Calculated properties

iridium on the aluminum sublattice at the asymmetric Σ75 boundary between (3 -4 0) and (2 -11 10) grains of CsCl-type IrAl misoriented by 52.2° (1.49 antisite defects per nm², lowest-energy structure found) was studied in RPBE (remark: not checked against measurements; a lower structure may exist), where its segregation energy from a substitutional site in bulk IrAl (negative if bound) (mean per antisite atom) equals -1.95 eV.